Simulation summary

dimer-reconstructed (100) face of Si<sub>0.5</sub>Ge<sub>0.5</sub> with OH bound to each dimer's silicon atom and H to its germanium partner, alternating sides along the row, etch step (*Ge)2(*GeH)Si(OH) + H2O(g) → (*Ge)(*GeH)Si(OH)2 + *GeH (H2O breaking the Si-Ge back bond), Si site, starting coordination 1 O (1.66 Å) + 3 Ge (2.38, 2.39, 2.46 Å), rupture of the 2.39 Å bond, lateral cell area 1.22 nm² by rev-vdW-DF2//r2SCAN+rVV10 (remark: r2SCAN+rVV10 missed its lab check on barriers; one random arrangement of the alloy) → activation energy E<sub>a</sub> with respect to the adsorbed reactant state 1.40 eV, barrier height relative to the separated reactants 0.80 eV, backward activation energy E<sub>a</sub>,b 1.18 eV
a-Si<sub>3</sub>N<sub>4</sub> with 4.3 NH<sub>2</sub>/nm² and 4.3 NH/nm², etch step (*N)SiF3 + HF(g) + NH3(g) → *NH + NH3(g) + SiF4(g) (HF breaking the last Si-N back bond, with NH3 as the proton's relay; once the site has reacted with 2 HF), four-coordinate Si site, Si-F = 1.57/1.58/1.59 Å and Si-N = 1.68 Å in the initial state, 1.68 Å bond dissociates, 1.16 nm² periodic cell by r2SCAN+rVV10 (remark: this method missed its lab check on barriers; a higher saddle may lie on the way; a lower path may exist; its edge-sharing tetrahedra may be unusually reactive; one patch of a glass that a learned potential made; one site of one small amorphous model; the reference surface relaxed to a lower form; the surface is metastable, as it has a lower form) → activation energy E<sub>a</sub> with respect to the adsorbed reactant state 2.31 eV, barrier height relative to the separated reactants 0.75 eV, reverse activation energy relative to the adsorbed products 2.88 eV
hydrogenated amorphous silicon, with 10% H (modelled as H12Si108), reaction Si-H + HBr → Si-Br + H2 of one molecule with one Si-H bond, at one 1.5 Å bond picked as typical, with the attacked Si bonded to H at 1.50, Si at 2.33, Si at 2.35 and Si at 2.48 Å, and the leaving H to 1 Si by rev-vdW-DF2 on r2SCAN+rVV10 geometries (remark: barely checked against measurements; a learned potential made the glass; probably about 0.2 eV too low, to judge by coupled cluster on molecules) → activation energy relative to the molecule's lowest-energy state next to the bond -0.05 eV
Si(100)-(2×1) with a monolayer of hydrogen (one H on every dimerized Si), reaction Si-H* + P(NMe2)3 → Si-P(NMe2)2* + HNMe2 (ligand exchange on a hydrogen-ended surface), periodic cell with a 1.18 nm² cross section by RPBE//r2SCAN+rVV10 (remark: not checked against measurements) → reaction barrier with respect to the adsorbed initial state 1.37 eV, E<sub>TS</sub> relative to the separated reactants 1.69 eV, overall activation energy (maximum energy increase from any state to any later state, including desorption) 1.69 eV
Ni(111) with 4.8 Br per nm² on its terrace, etch step *NiBr + *Br → NiBr2(g) (the Ni is an adatom, and takes Br from the terrace), 0.83 nm² cell by RPBE//r2SCAN+rVV10 (remark: not checked against measurements; another form of the site takes a further ligand with no barrier) → activation barrier 0.00 eV, reverse activation energy from the adsorbed products 0.60 eV
amorphous phase of La<sub>2</sub>Hf<sub>2</sub>O<sub>7</sub>, reaction Hf-O + H2 → Hf-H + H-O of one molecule with one Hf-O bond, at the bond with the lowest TS energy found by r2SCAN+rVV10 (remark: barely checked against measurements; a learned potential made the glass; probably about 0.2 eV too low, to judge by coupled cluster on molecules; the search is unsure in glasses with a metal; the molecule may have easier ways to react) → activation energy relative to the molecule's lowest-energy state next to the bond 0.11 eV
α-cristobalite SiO<sub>2</sub>(101) slab with 4.9 single Si–OH groups per square nanometer of surface, reaction O-SiH2(NHtBu)* + HCOOH → O-SiH2(O2CH)* + tBuNH2 (co-reactant's ligand exchange; following O-H* + SiH2(NHtBu)2 → O-SiH2(NHtBu)* + tBuNH2; the grafted Si is bonded to one O of the surface), periodic cell with a 1.63 nm² cross section by rev-vdW-DF2//r2SCAN+rVV10 (remark: r2SCAN+rVV10 missed its lab check on barriers; a barrierless path may exist; a higher saddle may lie on the way; a lower path may exist; the saddle covers only a later part of the step) → reaction barrier with respect to the adsorbed initial state 0.29 eV, E<sub>TS</sub> relative to the separated reactants -0.36 eV, overall activation energy (maximum energy increase from any state to any later state, including desorption) 0.71 eV
diamond(111) that is otherwise H-covered, reaction SiH3* → SiH2* + H* (decomposition of an adsorbed fragment; the group's H moves to a surface C atom that is two bonds from its site) at two neighbouring top atoms (C-SiH3 and bare C), periodic cell with a 0.88 nm² cross section by HSE06-D3(BJ)//r2SCAN+rVV10 with a CCSD(T) cluster correction (remark: r2SCAN+rVV10 missed its lab check on barriers) → activation energy 0.63 eV, barrier ΔE‡ to the back reaction 1.14 eV
amorphous TiSi2O6, reaction Si-O + NH3 → Si-NH2 + H-O of one molecule with one Si-O bond, at the bond with the lowest transition state found by r2SCAN on r2SCAN+rVV10 geometries (remark: barely checked against measurements; a learned potential made the glass; probably about 0.2 eV too low, to judge by coupled cluster on molecules; the search is unsure in glasses with a metal; includes the molecule's move from another atom, where it may react more easily) → activation energy relative to the molecule's lowest-energy state next to the bond 1.05 eV
a-InGaZnO<sub>4</sub> (6.9 OH/nm²), reaction O-H* + O-TaCl4* → (O)2TaCl3* + HCl (later ligand exchange; following O-H* + TaCl5 → O-TaCl4* + HCl; the grafted Ta is bonded to one O and one OH of the surface), periodic cell with a 1.16 nm² cross section by RPBE//r2SCAN+rVV10 (remark: r2SCAN+rVV10 missed its lab check on barriers; a lower path may exist; one patch of a glass that a learned potential made) → activation energy 0.70 eV, reverse activation energy relative to the adsorbed products 0.27 eV, overall activation energy (maximum energy increase from any state to any later state, including desorption) 0.70 eV
clean Ge(001)-2x1, reaction SiF4(g) → SiF3* + F* (dissociative adsorption; the two halves go to the two atoms of one dimer) at whichever two nearby dimer atoms give the lowest path (bare Ge and bare Ge), 2.56 nm² slab cell by HSE06-D3(BJ)//r2SCAN+rVV10 (remark: r2SCAN+rVV10 missed its lab check on barriers) → energy barrier measured from the adsorbed state 0.80 eV, transition state energy with respect to the isolated reactants 0.44 eV, ΔE‡_rev 0.99 eV, overall barrier height, largest energy difference between any state and a later, higher one 0.80 eV
otherwise bare GaN(10-10), reaction H* + H* → H2(g) (recombinative desorption) at two bonded surface atoms (B-H and N-H), 1.32 nm² slab cell by r2SCAN+rVV10 (remark: this method missed its lab check on barriers) → activation barrier 2.03 eV, reverse activation energy from the adsorbed products 1.34 eV